DFT results

Crystal & Symmetry & Method & Result \\
\hline
intermetallic Sc2CuSn6 & Cmmm & r2SCAN & quadrupole coupling size (Cu) 2.84 MHz; highest NQR line (Cu) 1.50 MHz \\
TiV2B2 (titanium vanadium boride) & P4/mbm & r2SCAN & mean Bader basin volume (Ti) 9.6 Å³; mean Bader basin volume (V) 10.1 Å³; mean Bader basin volume (B) 10.9 Å³ \\